PBEsol on rescaled r2SCAN geometries (VASP) run on CdSe (P63mc), Na on Cd's site at the I2 stacking fault on (0001), charge -1, relative to its site in the bulk on the polar fault's lower-energy side (remark: not checked against measurements; uncertain by about 0.01 eV from the potential step across the fault) finished: segregation energy in a cubic-stacked layer 0.4 Å from the fault centre towards the cation face = 0.036 eV, site energy E_site in cubic (ABC) stacking at a distance of 3.1 Å from the central plane of the fault in the anion-face direction = 0.054 eV, segregation energy in a hexagonally stacked layer 4.0 Å from the fault centre towards the cation face = 0.007 eV